o-HfO$_{2}$ in Pca2$_{1}$, orthorhombic, Ta$_{\mathrm{Hf}}$ defect, charge -1, spin 1, about C1 symmetry, nucleus: Hf with 7 O at 2.05 to 2.23 Å, 3.42 Å from the atom with the most spin, mean of 2 alike by DD-PBE0 on HSE06 geometries (remark: the electron may be partly the host's own) => Voronoi spin population of the atom 0.012 electrons
F-43m BAs with [Mg_B] = 2.3×10²¹ cm⁻³ (6.25% of B sites), regularly spaced neutral dopants, constrained to the pristine r2SCAN cell, no SO coupling by TASK on r2SCAN geometries (remark: the same calculation in HSE06 missed its lab check) => calculated doping-induced band gap change between the host-like band edges -0.230 eV
the product complex of the gas-phase protolysis ReF6 + CH3CH(CH3)OH → Re(CH3CH(CH3)O)F5 + HF, doublet by PW6B95-D3(BJ)//ωB97X-D3(BJ) (remark: not checked against measurements; strong spin-orbit coupling is left out) => relative enthalpy ΔH at 298 K (isolated reactants taken as zero) -90.8 kJ mol⁻¹
reaction of adsorbed Rh(CH$_{2}$CHCH$_{2}$)(CO)$_{2}$ with adsorbed O to give adsorbed Rh(CH$_{2}$CHCH$_{2}$)(CO) and adsorbed CO$_{2}$ on Rh(111) pre-covered with 7.9 O atoms per nm², 1.01 nm² surface supercell by harmonic transition-state theory on rev-vdW-DF2 (remark: this method missed its lab check on clean surfaces' barriers; the layer rearranges into a higher form than its reference, and a lower one may exist; the search may have missed a lower arrangement of the layer; may be too fast, as any rise to the separated fragments isn't counted) => log10 of the forward rate coefficient in s⁻¹ per surface site at 200 °C, for unit coverages of the reactants -0.9, log10 of the forward rate coefficient in s⁻¹ per surface site at 300 °C, for unit coverages of the reactants 1.6, log10 of the forward rate coefficient in s⁻¹ per surface site at 400 °C, for unit coverages of the reactants 3.3
cubic Y$_{2}$O$_{3}$ in Ia-3, cubic, (Ge$_{\mathrm{Y}}$–N$_{\mathrm{O}}$) defect complex, charge +3, spin 1/2, on the Y site with 6 O at a mean 2.28 Å, about C1 symmetry, nucleus: Y with 6 O at 2.18 to 2.42 Å, 3.3 Å from the atom with the most spin by r2SCAN on HSE06 geometries => Voronoi spin population of the atom 0.005 electrons
WN in Pm-3m, cubic, Be$_{\mathrm{i}}$ defect by PBEsol on r2SCAN geometries (remark: not checked against measurements) => dissolution energy of Be, referenced to bulk Be -1.00 eV
p(2×2)-O on Ir(111) at a quarter monolayer in fcc hollows, band of the antisymmetric deformation of CH3 bonded to Pt (6 modes per cell) at the reacting site after the step Pt(MeCp)Me3 → C9H15Pt* + H* (Pt(MeCp)Me3 dissociates at a C-H bond of the ring's methyl), 1.0 nm² supercell by rev-vdW-DF2 (remark: not checked against measurements; the product may have lower forms) => per-cell infrared absorption intensity for light polarized normal to the surface 7.0 km/mol
third transition state for Si–N bond cleavage by aqueous HF in the silicon nitride cluster model SiF$_{3}$-NHSi(NH$_{2}$)$_{3}$, 3 further explicit waters, etchant at 1 mol/L, associative path; at this point: 2 H transfers by B3LYP-D4/C-PCM => Si-N bond distance (bond to the leaving group) 1.903 Å, magnitude of the imaginary frequency ν‡ 1085 cm⁻¹
As_2O≡Ga• defect near the interface of Al$_{2}$O$_{3}$ on cation-ended In$_{0.5}$Ga$_{0.5}$As(001), 0.5 Å into the In0.5Ga0.5As from interface 2, the lower cation-terminated (001) face of In0.5Ga0.5As against Al2O3, total charge 0, reaction: among the atoms of Ga-H + H′2, a step that breaks In-H and H-H and forms Ga-H, In-O and H-H by hybrid DFT (HSE06) (remark: one path at one site in one model; the reactants have a lower arrangement; not checked against measurements) => E$_{IS}$ − [E(neutral passivated site) + E(H$_{2}$, gas)] 0.78 eV
beta-Si$_{3}$N$_{4}$, (P$_{\mathrm{Si}}$–P$_{\mathrm{Si}}$) defect complex, total magnetic moment 1 μB for q = -1 and 0 μB for q = -2 by DFT (r2SCAN) (remark: it has rearranged away from the named sites; one charge is never the lowest (negative U); such barriers missed their lab check, and real ones can be far lower) => classical electron capture barrier at charge -1 from the configuration coordinate diagram 0.00 eV, E$_{b}$ (Marcus), electron capture, q = -1 0.00 eV, E$_{b}$,p (classical, CC diagram, q = -2 before capture) 2.11 eV, Marcus barrier for hole capture in charge state -2 1.14 eV
a-SiOCN containing 11 at.% H (Si$_{40}$O$_{40}$N$_{18}$C$_{10}$H$_{14}$ cell), reaction Si-N + CH3OH → Si-OCH3 + H-N of one molecule with one Si-N bond, one representative bond, r = 1.78 Å, attacked atom Si (neighbors O ×1, N ×2, C ×1), leaving atom N (neighbors Si ×3, angles to the bond 109°/126°) by r2SCAN+rVV10 (remark: not checked against measurements; the glass is a bond-switching model) => energy of the unreacted molecule adjacent to the bond vs. the isolated molecule and guest-free glass -0.25 eV
h-BN in P6$_{3}$/mmc, hexagonal, B$_{\mathrm{N}}$ defect, at the measured lattice, charge +1, spin 1/2, about C1 symmetry, nucleus: B with 3 N at 1.44 to 1.46 Å, 3.83 Å from the atom with the most spin by DD-PBE0 on HSE06 geometries (remark: the state is in doubt) => a$_{iso}$(¹¹B) 11.2 MHz, dipolar hyperfine coupling T of ¹¹B (A∥ = a$_{iso}$ + 2T) 1.89 MHz, e²qQ/h for ¹¹B 3.68 MHz, Voronoi spin population of the atom 0.013 electrons
scission of Si$_{3}$H$_{8}$* into SiH$_{3}$SiH$_{2}$* and SiH$_{3}$* on Si-terminated TiSi$_{2}$ (111) in the C54 structure, precovered with 1.7 C$_{6}$H$_{6}$ per nm², 1.82 nm² surface supercell by rev-vdW-DF2 (remark: this method missed its lab check on clean surfaces' barriers; a pose with a barely broken bond is lower; an adsorbed state may be short-lived; it may split as it lands) => forward activation barrier from the adsorbed reactant 0.59 eV
wurtzite GaN, (Mn$_{\mathrm{Ga}}$–Sn$_{\mathrm{Ga}}$) defect complex, charge 0, spin 5/2, about C1 symmetry, nucleus: Sn with 4 N at 2.00 to 2.05 Å, part of the defect, 3.24 Å from the atom with the most spin by PBEsol on HSE06 geometries (remark: the isotropic part lacks core polarization) => a$_{iso}$(¹¹⁹Sn) -39.8 MHz, axial component b of the tin-119 hyperfine tensor (A∥ = A$_{iso}$ + 2b) -1.28 MHz
amorphous SiO$_{2}$ with a surface OH density of 4.1 nm⁻², band of the symmetric C-H stretch of CH2 bonded to two C (one mode per cell) at the reacting site before the step O-H* + O-Ru(EtCp)* → (O)2Ru* + EtCpH (earlier: Ru(EtCp)(dmpd) binds at O-H and loses dmpd as Hdmpd; dmpd = 2,4-dimethylpentadienyl), 1.5 nm² supercell by DFT (PBEsol) (remark: not checked against measurements; one small patch, and a learned potential made the glass; rough, from few k-points) => I$_{IR}$ per cell (in-plane, x + y) 18 km/mol
amorphous gallium zinc oxide with an atomic Ga:Zn ratio of 2:1, O atom (bonded to 2 Ga and 1 Zn; 1.91 Å from the defect) at interstitial H (charge +1; as a hydroxyl; nearest metals Zn at 2.4 Å, Ga at 2.4 Å, Ga at 2.6 Å, Zn at 2.6 Å and Ga at 2.8 Å) by HSE06 on r2SCAN geometries (remark: such values missed their lab check; a learned potential made the glass; includes a lasting rearrangement of the glass) => ¹⁷O quadrupole coupling constant (C_Q) 5.39 MHz
Ti-terminated C49 TiSi2(010) / 7 atomic planes of Ta-terminated rock-salt TaN(111) / Ti-terminated C49 TiSi2(010) junction, layers given from bottom to top, coincidence supercell of 8:12:8 surface cells, strain ≤ 2.9%, close-packed directions rotated by 11° then 11° from one crystal to the next by RPBE (remark: the same calculation in r2SCAN missed its lab check; an idealized interface) => W$_{ad}$ (TaN/upper TiSi$_{2}$) 3.59 J/m2
hafnon (HfSiO$_{4}$), vanadium on the Hf site, total magnetic moment 0 μB for q = +1 and 1 μB for q = 0 by hybrid DFT (HSE06) (remark: such barriers missed their lab check, and real ones can be far lower) => E$_{b}$,p (classical, CC diagram, q = 0 before capture) 0.04 eV, Marcus barrier for hole capture in charge state 0 0.03 eV
Al(N(CH3)2)2(acac) adsorbed on Al/Cu-terminated η2-CuAl(001) (axes b < c < a), acac: acetylacetonate by rev-vdW-DF2 (remark: this method missed its lab check) => E$_{ads}$ (negative if bound) -3.17 eV, E$_{form}$ (ref. Al(s), CH$_{4}$(g), H$_{2}$O(g), NH$_{3}$(g), H$_{2}$(g)) 3.63 eV
cubic Sc$_{2}$O$_{3}$, (N$_{\mathrm{O}}$–V$_{\mathrm{O}}$) defect complex, ground-state structure at each charge state q by DFT (r2SCAN) (remark: not checked against measurements) => charge-state transition level (1-/0) referenced to the VBM 3.80 eV, pressure coefficient of the (0/-1) charge transition level with respect to the valence band edge 3 meV/GPa, pressure derivative of the (0/-1) level depth below the conduction-band minimum 5 meV/GPa
amorphous In-Zn oxide (In:Zn = 5:1), In atom (bonded to 5 O; 2.98 Å from the defect) at an O vacancy holding two H (charge 0; as two H on metals; the missing O was bonded to 2 In and 1 Zn; nearest metals Zn at 1.9 Å, In at 2.2 Å, In at 2.4 Å, Zn at 3.2 Å and In at 3.4 Å) by DFT (r2SCAN) (remark: not checked against measurements; a learned potential made the glass; the structure isn't a minimum in HSE06; with the core hole its sign may differ) => In 1s binding energy shift without final-state effects, relative to the In average in the defect-free film -0.25 eV, In 1s binding energy shift in the initial-state approximation, relative to the same atom without the defect -0.01 eV
the transition state of the gas-phase protolysis Rh(NH2)2F4 + NH3 → Rh(NH2)3F3 + HF, doublet path by ωB97X-D3(BJ) (remark: spin-contaminated) => H-F distance (forming bond) 1.17 Å, Mayer bond order (MBO) of the H–F bond being formed 0.46
the gas-phase protolysis SiF(OCH3)3 + HF → SiF2(OCH3)2 + CH3OH by transition-state theory with Eckart tunneling on PW6B95-D3(BJ)//ωB97X-D3(BJ) (remark: the same calculation in ωB97M-V missed its lab check on rates) => log10 of the high-pressure-limit rate constant (cm³ molecule⁻¹ s⁻¹) at 100 °C -20.8, log10 of the high-pressure-limit rate constant (cm³ molecule⁻¹ s⁻¹) at 200 °C -19.2, log10 of the high-pressure-limit rate constant (cm³ molecule⁻¹ s⁻¹) at 300 °C -18.2, log10 of the high-pressure-limit rate constant (cm³ molecule⁻¹ s⁻¹) at 400 °C -17.4
aqueous-phase [SnI(H$_{2}$O)$_{5}$]+, pentagonal pyramidal, singlet by ωB97M-V/SMD//B3LYP-D4 with no outer waters (remark: a structure keeps a stray imaginary mode) => energy of the highest occupied molecular orbital -8.982 eV, LUMO energy level (E$_{LUMO}$, potentially a diffuse state) 0.369 eV, solvation energy ΔE$_{solv}$ in implicit solvent -319.1 kJ mol⁻¹, total dipole moment (COM origin) 9.60 D
p(2×2) buckled-dimer model of the bare Si$_{0.5}$Ge$_{0.5}$(100) surface, one impact of a neutral 15 eV Ar atom, incident along the normal, aimed at a point 0.1 Å from the highest atom, which is Ge, on a line that passes 0.09 Å from Ge at the top and 1.84 Å from Ge 1.7 Å below the top, slab at 0 K by DFT (r2SCAN) (remark: not checked against measurements; the slab is thin for this impact; not converged with the k-mesh; one trajectory, not a mean) => residual energy change ΔE (relaxed slab and departed species at rest minus unperturbed slab and free projectile) 3.93 eV
RhAl in Pm-3m, cubic, vacancy-mediated K diffusion, substitutional on the Al site, paired with an Al vacancy, chemical potentials limited by the elemental phases or spontaneous vacancy formation, competing compounds neglected by PBEsol on r2SCAN geometries (remark: the same calculation in r2SCAN missed its lab check; an upper bound; diffusion in real samples may be far faster) => Rh-rich activation energy for diffusion via equilibrium vacancies 2.06 eV, Al-rich activation energy for diffusion via equilibrium vacancies 4.00 eV
ordered In$_{0.25}$Al$_{0.75}$P in P-43m, cubic, Pb$_{\mathrm{In}}$ defect, ordered alloy by DFT (r2SCAN) => no. of unpaired e⁻ (charge +1) 0.0, no. of unpaired e⁻ (charge 0) 1
Nb on Ti's site in amorphous Ti47N33O20, mean over sites by DFT (r2SCAN) (remark: not checked against measurements; a learned potential made the glass) => substitutional defect formation energy (bulk Nb and bulk Ti reservoirs) 1.24 eV
cadmium-doped ZnO, hexagonal BN-like polymorph with planarity enforced, 25% cation-site doping, epitaxial constraint: wurtzite-phase (0001), biaxial strain +1%, single quasirandom configuration, Zn$_{36}$Cd$_{12}$O$_{48}$ by DFT (PBEsol) (remark: not checked against measurements) => film energy relative to the wurtzite-type film 183.0 meV per formula unit
amorphous indium gallium oxide with an atomic In:Ga ratio of 1:5, Ga atom (bonded to 4 O; 3.15 Å from the defect) at an O vacancy holding one H (charge +1; as H on metal; the missing O was bonded to 4 Ga; nearest metals Ga at 1.9 Å, Ga at 2.1 Å, Ga at 2.5 Å, Ga at 2.7 Å and Ga at 3.0 Å) by LAK on r2SCAN geometries (remark: such values missed their lab check; a learned potential made the glass; the structure isn't a minimum in HSE06; includes a lasting rearrangement of the glass) => ⁷¹Ga quadrupolar coupling constant C_Q -20.7 MHz
bare Si(111), with adatoms and rest atoms (2×2), one impact of a neutral 50 eV Ar atom, incident along the normal, on a line that passes 1.28 Å from Si 1.3 Å below the top and 1.35 Å from Si 1.8 Å below the top, slab at 0 K, depths below the host's highest atom, negative above it by r2SCAN molecular dynamics (remark: one trajectory, not a mean) => E$_{kin}$ of the slab at 23 fs 6.23 eV, E$_{kin}$ of the slab at 28.8 fs 14.12 eV, E$_{kin}$ of the slab at 58.7 fs 19.73 eV, E$_{kin}$ of the slab at 202 fs 7.57 eV, E$_{kin}$ of the slab at 328 fs 8.21 eV, E$_{kin}$ of the slab at 496 fs 6.34 eV
vacant N site with H introduced at the defect near the boundary between Si$_{3}$N$_{4}$ and (001)-oriented Si, depth in a-Si$_{3}$N$_{4}$ = 2.1 Å, relative to interface 1 by DFT (r2SCAN) (remark: one site in one model; one charge is only metastable; the glass itself may hold the carrier; includes a wider rearrangement of the stack; its rebonding leaves an atom further out short of a bond; the defect moves or rebonds away from this site; its depth differs with its charge; the same calculation in HSE06 missed its lab check) => ε(0/-2) − E$_{VBM}$, Si 1.62 eV, ε(-1/-2) − E$_{VBM}$, Si 1.32 eV